r2SCAN+D3(BJ) predicts that LiLu2NbO6 (P21/c) (remark: doubtful) has a reciprocal of the direction-averaged inverse hole effective mass of 2.972 m₀. vdW-DF2 predicts that the scandium mercury antimonide Sc2Hg3Sb4 (P-43m) has a reciprocal of the direction-averaged inverse hole effective mass of 0.139 m₀. MGGAC predicts that PbGeAl2F10 (C2) (remark: doubtful) has a reciprocal of the direction-averaged inverse hole effective mass of 4.126 m₀. r2SCAN+D3(BJ) gives C14H12N2O4 (P-1) (remark: doubtful: the cell may not be fully relaxed) a reciprocal of the direction-averaged inverse hole effective mass of 3.748 m₀. HLE16 gives CdAs2S4 (R-3m) (remark: doubtful) a reciprocal of the direction-averaged inverse hole effective mass of 1.817 m₀. r2SCAN+D3(BJ) predicts that carbon disulfide (Pnma) has a reciprocal of the direction-averaged inverse hole effective mass of 1.601 m₀. LDA predicts that the calcium indium aluminum selenide CaInAlSe4 (I-4) (+2% biaxial strain in the (100) plane) (remark: doubtful) has a reciprocal of the direction-averaged inverse hole effective mass of 0.542 m₀. TPSS gives tetragonal LaVO4 (I41/amd) (-1% uniaxial strain along [100]) (remark: doubtful) a reciprocal of the direction-averaged inverse hole effective mass of 1.515 m₀. HSE06 gives Ca2AuO2Cl (R-3m) (+2% biaxial strain in the (0001) plane, other dimensions held) (remark: doubtful: the k-points may have missed a band edge, or a crossing of bands) a reciprocal of the direction-averaged inverse hole effective mass of 0.902 m₀. TASK gives H3Te2 (P1) a reciprocal of the direction-averaged inverse hole effective mass of 0.471 m₀. r2SCAN gives Mg4S2SeTe (I-42m) (remark: doubtful) a reciprocal of the direction-averaged inverse hole effective mass of 1.041 m₀. r2SCAN predicts that Rb2Cs2TeSe (Imma) (remark: doubtful) has a reciprocal of the direction-averaged inverse hole effective mass of 2.375 m₀. PBEsol gives ZnNa2SiSe4 (I-42m) a reciprocal of the direction-averaged inverse hole effective mass of 0.946 m₀, a second-order elastic constant C11 of 44.59 GPa, a second-order elastic constant C12 of 38.22 GPa, a second-order elastic constant C13 of 25.53 GPa and a second-order elastic constant C33 of 66.62 GPa. PBEsol predicts that the rubidium zinc cobalt hydride RbZnCoH6 (P312) has a reciprocal of the direction-averaged inverse hole effective mass of 2.409 m₀, a Hill shear modulus of 17.56 GPa, a Young's modulus (Voigt–Reuss–Hill average) of 46.01 GPa, a second-order elastic constant C11 of 89.49 GPa and a second-order elastic constant C12 of 36.31 GPa. TASK predicts that the lithium cadmium indium selenide LiCdInSe3 (Cm) (+3% biaxial strain in the (010) plane, other dimensions held) (remark: doubtful) has a reciprocal of the direction-averaged inverse hole effective mass of 0.666 m₀. LDA predicts that In2MgSe2Te2 (C2) (-3.6% biaxial strain in the (001) plane) has a reciprocal of the direction-averaged inverse hole effective mass of 0.200 m₀. r2SCAN gives the lead beryllium cadmium selenide Pb2BeCd3Se6 (P3m1) a reciprocal of the direction-averaged inverse hole effective mass of 0.424 m₀. rMGGAC gives the lithium tin lead oxide Li8SnPbO8 (Amm2) a reciprocal of the direction-averaged inverse hole effective mass of 1.688 m₀. PBEsol predicts that bismuth niobate (Cmc21) (+1.5% biaxial strain in the (001) plane) has a reciprocal of the direction-averaged inverse hole effective mass of 1.364 m₀, an elastic strain energy of 4.111 meV atom⁻¹ and a mean in-plane stress σ_∥ (positive = tensile) of 3.511 GPa. mBJ gives tantalum pentoxide (Pbam) (+2% uniaxial strain along [100]) (remark: doubtful) a reciprocal of the direction-averaged inverse hole effective mass of 5.657 m₀. HLE16 predicts that SnPbLi2S2Se2 (P-421m) (remark: doubtful) has a reciprocal of the direction-averaged inverse hole effective mass of 1.016 m₀. WC gives the strontium magnesium hydride Sr2MgH6 (P-3m1) (remark: doubtful) a reciprocal of the direction-averaged inverse hole effective mass of 0.474 m₀. rSCAN predicts that krypton (Fm-3m) (at 8 GPa) (remark: doubtful) has a reciprocal of the direction-averaged inverse hole effective mass of 0.983 m₀. HSE06+D3 predicts that carbon dioxide phase I (at 2 GPa) (remark: doubtful) has a reciprocal of the direction-averaged inverse hole effective mass of 3.813 m₀. rSCAN predicts that Cs4Au2BiP (Amm2) has a reciprocal of the direction-averaged inverse hole effective mass of 1.027 m₀. LDA gives Pb2I3Br (P-3m1) a reciprocal of the direction-averaged inverse hole effective mass of 0.653 m₀. optB88-vdW gives the strontium scandium oxide Sr3Sc2O6 (I4/mmm) (+6.75% shear strain between [100] and [001]) a reciprocal of the direction-averaged inverse hole effective mass of 1.293 m₀, an elastic strain energy of 10.37 meV atom⁻¹ and a shear stress τ of 3.272 GPa. PBEsol gives YTaN2O (P4mm) (at 2.5 GPa) a reciprocal of the direction-averaged inverse hole effective mass of 0.403 m₀. SOGGA predicts that CdSbO2Cl (C2/m) (remark: doubtful) has a reciprocal of the direction-averaged inverse hole effective mass of 1.488 m₀. r2SCAN predicts that ZnAg2SiTe4 (I-4) has a reciprocal of the direction-averaged inverse hole effective mass of 0.237 m₀. r2SCAN gives the magnesium mercury zinc telluride MgHg2ZnTe4 (P-4m2) (-0.5% uniaxial strain along [001]) a reciprocal of the direction-averaged inverse hole effective mass of 0.163 m₀, an elastic strain energy of 0.068 meV atom⁻¹ and a uniaxial stress (+ tensile, − compressive) of -0.131 GPa. r2SCAN predicts that BaSr2O3 (C2/m) (remark: doubtful) has a reciprocal of the direction-averaged inverse hole effective mass of 1.200 m₀.